rVV10 run on WSTe (P2/m, no. 10) finished: density of states N(E) averaged over approximately EF ± 0.2 eV = 0.393 states/eV per atom, G_Hill = 32.83 GPa, isotropic Young's modulus in the Voigt–Reuss–Hill (VRH) scheme = 79.98 GPa, Poisson's ratio (Voigt–Reuss–Hill average) = 0.218